Simulation summary

Q: What does r2SCAN+rVV10 give for tetragonal CuAl$_2$(101)/tetragonal Ti$_5$Te$_4$(110)?
A: The work of separation is 0.995 J/m2, the shortest interatomic distance across the interface is 2.53 Å and the contact potential V$_c$ is 0.900 eV.

Task: estimate the r2SCAN+rVV10 with HSE06 band edges result for a rhombohedral RbDyS$_2$(11$\bar{2}$0)/trigonal La$_2$O$_3$(0001) heterostructure, lattice match 4 (remark: 4f levels left out).
Answer: E$_v$(RbDyS$_2$) - E$_v$(La$_2$O$_3$) 1.38 eV and E$_c$(RbDyS$_2$) - E$_c$(La$_2$O$_3$) -0.752 eV

Q: What does dielectric-dependent PBE0 give for the 4H-SiC/a-Ta$_{0.8}$Ti$_{0.2}$O$_{2.4}$ interface (remark: a learned potential made the glass)?
A: The calculated forbidden gap width of the dielectric is 5.44 eV.

Task: estimate the r2SCAN+rVV10 result for cubic VRh$_3$(100)/orthorhombic Y$_3$TaO$_7$(010) (remark: this method failed a lab check: work of separation).
Answer: work of separation 1.54 J/m2

Task: estimate the r2SCAN+rVV10 with HSE06 band edges result for Pt(110)/single-layer GeS (remark: the sheet didn't stay whole; this method failed a lab check: a barrier's change between two contacts, against spectra).
Answer: n-type SBH 1.00 eV and p-type SBH 1.40 eV

Task: estimate the r2SCAN+rVV10 result for orthorhombic V$_2$MoO$_8$(010)/hexagonal MoS$_2$(0001).
Answer: work of separation 0.273 J/m2, shortest interatomic distance across the interface 2.94 Å and interface dipole barrier 1.15 eV

Task: estimate the r2SCAN with hybrid band edges result for amorphous Zn0.9Hf0.1O1.1 on GaN (remark: a learned potential made the glass).
Answer: valence-band offset ΔE$_v$ (hole barrier) 0.689 eV

Task: estimate the r2SCAN+rVV10 with HSE06 band edges result for a rhombohedral RbHoO$_2$(10$\bar{1}$4)/hexagonal MoSe$_2$(0001) heterostructure, lattice match 2 (remark: 4f levels left out).
Answer: E$_v$(RbHoO$_2$) - E$_v$(MoSe$_2$) -0.0195 eV and E$_c$(RbHoO$_2$) - E$_c$(MoSe$_2$) 3.64 eV

Q: What does r2SCAN+rVV10 give for orthorhombic Cu$_2$GeTe$_3$(101)/orthorhombic Cu$_2$MgSiSe$_4$(110)?
A: The shortest interatomic distance across the interface is 2.38 Å and the interface dipole barrier is 0.256 eV.

Q: What does r2SCAN+rVV10 with HSE06 band edges give for a cubic ZnAl$_2$O$_4$(110)/cubic Ge(110) heterostructure?
A: The E$_v$(ZnAl$_2$O$_4$) - E$_v$(Ge) is -3.96 eV and the E$_c$(ZnAl$_2$O$_4$) - E$_c$(Ge) is 1.41 eV.

Task: estimate the r2SCAN+rVV10 result for Fm-3m TiN(100) on I4/mmm Pt2Si(100).
Answer: work of separation 1.74 J/m2, shortest interatomic distance across the interface 1.93 Å and contact potential V$_c$ -2.53 eV

Task: estimate the r2SCAN+rVV10 result for cubic TiN(100)/trigonal Ge$_2$Sb$_2$Te$_5$(0001).
Answer: shortest interatomic distance across the interface 3.09 Å and interface dipole barrier -1.23 eV

Q: What does r2SCAN+rVV10 with HSE06 band edges give for a film of cubic Pt(100) on orthorhombic GeAsSe(001) (remark: this method failed a lab check: a barrier's change between two metals on one substrate)?
A: The n-type SBH is 1.22 eV and the p-type SBH is 1.06 eV.

Task: estimate the r2SCAN+rVV10 result for P63/mcm Ta5N6(10-10) on Fm-3m Cu(110), fit 4.
Answer: work of separation 3.29 J/m2, shortest interatomic distance across the interface 2.00 Å and contact potential V$_c$ -0.503 eV

Q: What does r2SCAN+rVV10 with HSE06 band edges give for a film of cubic TaIr$_3$(100) on cubic PtP$_2$(100) (remark: this method failed a lab check: a barrier's change between two metals on one substrate)?
A: The n-type SBH is 1.02 eV and the p-type SBH is 0.735 eV.

Task: estimate the r2SCAN+rVV10 with HSE06 band edges result for Fm-3m Pd(110) on I4/mmm Th2N2Te(103) (remark: this method failed a lab check: a barrier's change between two metals on one substrate).
Answer: n-type SBH 1.51 eV and p-type SBH 0.537 eV